Calculated properties

compound, symmetry, case, theory, result
Cu2InGaSe4, I-4, -, DFT (r2SCAN), density 5.62 g/cm³; energy above competing phases 4 meV/atom; cohesive energy 3.46 eV/atom
tetragonal FeAg, P4/mmm, (110) face, DFT (r2SCAN), surface energy 1.42 J/m2
trigonal W10O3N15, P3m1, -, hybrid DFT (HSE06), theoretical least direct gap 0.96 eV; density 11.99 g/cm³; energy above competing phases 74 meV/atom
cubic CoPd6Te, Fm-3m, -, DFT (r2SCAN), shear modulus 44 GPa; Young's modulus 122 GPa